{"compound": "a-GaZnO (Ga:Zn = 5:1)", "system": "Ga atom (bonded to 4 O; to 5 O without the defect; 2.27 Å from the defect) at an O vacancy holding one H (charge +1; as H on metal; the missing O was bonded to 3 Ga; nearest metals Ga at 1.9 Å, Ga at 2.0 Å, Ga at 2.3 Å, Ga at 3.4 Å and Ga at 3.4 Å)", "method": "r2SCAN", "remark": "not checked against measurements; a learned potential made the glass; without the cell's charged background, about 0.2 eV higher per unit of positive charge; with the core hole its sign may differ", "Ga 1s XPS binding energy shift (initial-state approximation) referenced to the mean of all Ga sites in the defect-free film [eV]": 0.34, "defect-induced initial-state shift in the Ga 1s binding energy of the same atom [eV]": 0.38}
{"compound": "am-Ga₂O₃", "system": "Ga atom (neighbours O at 1.81, 1.87 and 1.90 Å; H at 1.59 Å; nearest metal Ga at 3.12 Å; 1.59 Å from the defect) at an O vacancy holding one H (charge +1; as H on metal; the missing O was bonded to 3 Ga; nearest metals Ga at 2.0 Å, Ga at 2.0 Å, Ga at 2.2 Å, Ga at 3.1 Å and Ga at 3.3 Å)", "method": "r2SCAN", "remark": "not checked against measurements; a learned potential made the glass; without the cell's charged background, about 0.2 eV higher per unit of positive charge; with the core hole its sign may differ", "Ga 1s XPS binding energy shift (initial-state approximation) referenced to the mean of all Ga sites in the defect-free film [eV]": 0.19, "defect-induced initial-state shift in the Ga 1s binding energy of the same atom [eV]": 0.19}
{"compound": "amorphous Ga-Zn oxide (Ga:Zn = 1:1)", "system": "Ga atom (bonded to 4 O; 3.34 Å from the defect) at an O vacancy holding one H (charge +1; as H on metal; the missing O was bonded to 2 Ga and 1 Zn; nearest metals Ga at 1.8 Å, Ga at 1.9 Å, Zn at 2.6 Å, Zn at 2.9 Å and Ga at 3.3 Å)", "method": "r2SCAN", "remark": "not checked against measurements; a learned potential made the glass; without the cell's charged background, about 0.2 eV higher per unit of positive charge; with the core hole its sign may differ", "Ga 1s XPS binding energy shift (initial-state approximation) referenced to the mean of all Ga sites in the defect-free film [eV]": 0.52, "defect-induced initial-state shift in the Ga 1s binding energy of the same atom [eV]": 0.10}
{"compound": "amorphous Ga-Zn oxide (Ga:Zn = 2:1)", "system": "Ga atom (bonded to 4 O; 3.43 Å from the defect) at interstitial H (charge -1; as H on metal; nearest metals Ga at 1.6 Å, Ga at 2.7 Å, Zn at 2.8 Å, Zn at 3.0 Å and Ga at 3.0 Å)", "method": "r2SCAN", "remark": "not checked against measurements; a learned potential made the glass; usually not the lowest form at this charge; includes a lasting rearrangement of the glass; without the cell's charged background, about 0.2 eV higher per unit of positive charge; with the core hole its sign may differ", "Ga 1s XPS binding energy shift (initial-state approximation) referenced to the mean of all Ga sites in the defect-free film [eV]": -0.36, "defect-induced initial-state shift in the Ga 1s binding energy of the same atom [eV]": 0.00}
{"compound": "a-InGaO (In:Ga = 1:1)", "system": "Ga atom (neighbours O at 1.82, 1.87, 1.93 and 2.33 Å; H at 1.55 Å; nearest metal Ga at 3.01 Å; 1.55 Å from the defect) at interstitial H (charge -1; as H on metal; nearest metals Ga at 1.5 Å, Ga at 1.7 Å, Ga at 2.9 Å, In at 3.0 Å and In at 3.3 Å)", "method": "r2SCAN", "remark": "not checked against measurements; a learned potential made the glass; usually not the lowest form at this charge; without the cell's charged background, about 0.2 eV higher per unit of positive charge; with the core hole its sign may differ", "Ga 1s XPS binding energy shift (initial-state approximation) referenced to the mean of all Ga sites in the defect-free film [eV]": -0.39, "defect-induced initial-state shift in the Ga 1s binding energy of the same atom [eV]": -0.08}
{"compound": "a-InGaO (In:Ga = 1:5)", "system": "Ga atom (bonded to 6 O; 2.92 Å from the defect) at interstitial H (charge -1; as H on metal; nearest metals Ga at 1.6 Å, Ga at 1.9 Å, Ga at 2.6 Å, Ga at 2.9 Å and Ga at 3.0 Å)", "method": "r2SCAN", "remark": "not checked against measurements; a learned potential made the glass; usually not the lowest form at this charge; without the cell's charged background, about 0.2 eV higher per unit of positive charge; with the core hole its sign may differ", "Ga 1s XPS binding energy shift (initial-state approximation) referenced to the mean of all Ga sites in the defect-free film [eV]": -0.70, "defect-induced initial-state shift in the Ga 1s binding energy of the same atom [eV]": -0.02}
{"compound": "a-InGaO (In:Ga = 1:2)", "system": "Ga atom (bonded to 5 O; 2.69 Å from the defect) at interstitial H (charge +1; as a hydroxyl; nearest metals Ga at 2.5 Å, Ga at 2.7 Å, Ga at 2.7 Å, In at 2.7 Å and Ga at 3.3 Å)", "method": "r2SCAN", "remark": "not checked against measurements; a learned potential made the glass; without the cell's charged background, about 0.2 eV higher per unit of positive charge; with the core hole its sign may differ", "Ga 1s XPS binding energy shift (initial-state approximation) referenced to the mean of all Ga sites in the defect-free film [eV]": -0.05, "defect-induced initial-state shift in the Ga 1s binding energy of the same atom [eV]": 0.18}
{"compound": "amorphous In-Ga-Zn-O (In:Ga:Zn = 1:4:1)", "system": "Ga atom (bonded to 4 O; 3.74 Å from the defect) at interstitial H (charge +1; as a hydroxyl; nearest metals Zn at 2.4 Å, Ga at 2.5 Å, Ga at 2.5 Å, In at 2.7 Å and In at 2.8 Å)", "method": "r2SCAN", "remark": "not checked against measurements; a learned potential made the glass; without the cell's charged background, about 0.2 eV higher per unit of positive charge; with the core hole its sign may differ", "Ga 1s XPS binding energy shift (initial-state approximation) referenced to the mean of all Ga sites in the defect-free film [eV]": 0.39, "defect-induced initial-state shift in the Ga 1s binding energy of the same atom [eV]": 0.09}